r²SCAN gives half-Heusler TaFeSb in F4̄3m a shortest Fe–Sb distance of 2.56 Å and a shortest Ta–Fe distance of 2.56 Å.

r²SCAN predicts that tetragonal ytterbium iron phosphide YbFe₂P₂ in I4/mmm has a mean Bader atomic volume of ytterbium of 14.0 Å³, a mean Bader atomic volume of iron of 10.9 Å³ and a mean Bader atomic volume of phosphorus of 16.2 Å³.

r²SCAN predicts that monoclinic calcium zinc titanium oxide CaZnTi₂O₆ in C2/c has a heat of formation of -3.00 eV/atom.

r²SCAN+U shifted to the HSE06 gap gives Na3Ba2UO6 in C2/m a photon energy hν at the 1 per micron onset of direct absorption of 3.91 eV, a calculated energy difference ΔE (absorption onset minus band gap) of 0.45 eV, a photon energy hν at the 10 per micron onset of direct absorption of 5.51 eV, an absorption coefficient at 589 nm from direct transitions of 0.00 per μm and a theoretical maximum power conversion efficiency of a 0.5 μm thick solar cell from direct absorption of 0.2 %.

r²SCAN+rVV10 predicts that rhombohedral silver technetium bromide Ag₂TcBr₆ in R3̄ has a V_zz at the Ag nucleus of 3.26 ×10²¹ V/m², an EFG asymmetry parameter η at the Ag site of 0.04, a V_zz at the Tc nucleus of 0.24 ×10²¹ V/m², an EFG asymmetry parameter η at the Tc site of 0.49, a size of the Tc NMR quadrupolar coupling C_Q of 0.761 MHz and a highest ν_NQR(Tc) of 0.124 MHz.

r²SCAN predicts that AgAsSe2 in P4mm has an imaginary part of the dielectric constant due to interband transitions at 0.5 eV of 20, an imaginary part of the dielectric constant due to interband transitions at 0.75 eV of 65, an imaginary part of the dielectric constant due to interband transitions at 1 eV of 66, an imaginary part of the dielectric constant due to interband transitions at 1.25 eV of 56, an imaginary part of the dielectric constant due to interband transitions at 1.5 eV of 32 and an imaginary part of the dielectric constant due to interband transitions at 2 eV of 12.

r²SCAN gives rhombohedral titanium platinum carbide Ti₅Pt₂C₃ in R3̄m a L* of 76, a color coordinate a* of 1, a b* value of 4 and a CIELAB chroma C* of 4.

r²SCAN gives tetragonal Ba-Sr-Mg compound BaSrMg₂ in P4/mmm a shortest Sr–Mg distance of 3.62 Å and a shortest Ba–Mg distance of 3.80 Å.

r²SCAN predicts that Ba4LaPd3O12 in C2/m has a total magnetic moment per atom of 0.05 μB per atom.

r²SCAN+rVV10 predicts that triclinic C₁₄H₁₂ClIN₂O₄ in P1̄ has a C 2p PDOS per atom integrated over occupied states of 2.6, a C 2p-band center vs. VBM (occupied states) of -4.73 eV, a H 1s PDOS per atom integrated over occupied states of 0.7, a H 1s-band center vs. VBM (occupied states) of -4.89 eV, an O 2p PDOS per atom integrated over occupied states of 4.4 and an O 2p-band center vs. VBM (occupied states) of -3.47 eV.

r²SCAN predicts that tetragonal Ni-Pd compound NiPd₅ in P4/mmm has a Ni 3d PDOS per atom integrated over occupied states of 8.7, a centre of gravity of the occupied Ni 3d states with respect to the Fermi energy of -2.18 eV, a Pd 4d PDOS per atom integrated over occupied states of 9.3 and a centre of gravity of the occupied Pd 4d states with respect to the Fermi energy of -2.68 eV.

r²SCAN predicts that monoclinic lanthanum rhodium silicide La₂Rh₂Si in C2/c has a stiffness coefficient c11 of 117 GPa, a stiffness coefficient c12 of 74.0 GPa, a stiffness coefficient c13 of 70.4 GPa, a stiffness coefficient c22 of 109 GPa, a stiffness coefficient c23 of 84.3 GPa and a stiffness coefficient c33 of 134 GPa.

r²SCAN gives tetragonal strontium cobalt arsenide SrCo₂As₂ in I4/mmm a Co 3d PDOS per atom integrated over occupied states of 7.9, a centre of gravity of the occupied Co 3d states with respect to the Fermi energy of -2.17 eV, an As 4s PDOS per atom integrated over occupied states of 1.7, a centre of gravity of the occupied As 4s states with respect to the Fermi energy of -11.88 eV, an As 4p PDOS per atom integrated over occupied states of 4.1 and a centre of gravity of the occupied As 4p states with respect to the Fermi energy of -4.06 eV.

r²SCAN predicts that orthorhombic zirconium molybdenum boride ZrMo₂B₄ in Immm has a maximum ρλ over the transport axes of 10.9 ×10⁻¹⁶ Ω m².

r²SCAN+rVV10 gives tetragonal magnesium mercury sulfide MgHg₄S₅ in I4̄m2 a Hg 5d PDOS per atom integrated over occupied states of 10, a Hg 5d-band center vs. VBM (occupied states) of -6.39 eV, a S 3p PDOS per atom integrated over occupied states of 5.1 and a S 3p-band center vs. VBM (occupied states) of -2.57 eV.

r²SCAN predicts that tetragonal Ni-Rh-Pt compound NiRh₂Pt in P4mm has a Fermi-level DOS including spin-orbit effects of 1.20 per eV per atom and a cohesive energy including spin-orbit coupling of 5.08 eV/atom.